We ran r²SCAN+rVV10 on amorphous Sb25In10Te49Se16 (remark: a learned potential made the glass) and found that its ρ is 5.718 g/cm^3, its elastic modulus is 22.189 GPa, its mean coordination number (MCN) is 2.833, its avg. bond length is 2.827 angstrom and its per-atom formation energy is -0.122 eV per atom.